First-principles data

Q: What does TASK give for Mg2Rh (I4/mmm, no. 139) (remark: not checked against measurements)?
A: The resistivity–mean free path product for transport along a, constant-λ approximation is 14.5 ×10⁻¹⁶ Ω m², the ρ₀λ product along c (constant mean free path approximation) is 10.7 ×10⁻¹⁶ Ω m² and the orientation-averaged ρ₀λ figure of merit in the constant-mean-free-path approximation is 12.9 ×10⁻¹⁶ Ω m².

Task: estimate the r²SCAN result for H interstitial defect in amorphous InGaZnO4, cooling rate = 3 K/ps (Fermi level at the conduction band edge, relative to ½H2) (remark: a learned potential made the glass; not checked against measurements).
Answer: site-to-site standard deviation of the formation energy in charge state +1 0.16 eV and σ(E_form) over sites (q = -1, hydride only at q = -1) 0.27 eV

Q: What does HSE06-D3(BJ)//r2SCAN+rVV10 give for the reaction Al* + 3 F* + HBr(g) → Al vacancy + AlF2Br(g) + HF(g) at a top Al atom (originally bonded to 2 O and 2 F) on amorphous Al2O3 film surface carrying 7.2 fluorine atoms per nm² (cell area 1.11 nm²) (remark: r2SCAN+rVV10 missed its lab check on which materials etch; one patch of a glass that a learned potential made; the surface is metastable, as it has a lower form)?
A: The net reaction energy per atom removed is 3.35 eV.

Q: What does r2SCAN + spin-orbit coupling give for Lu2Ir3Si5 (Ibam, no. 72) (geometry optimized at the r²SCAN level, axis convention c < a < b)?
A: The average Fermi velocity is 3.16 ×10⁵ m/s.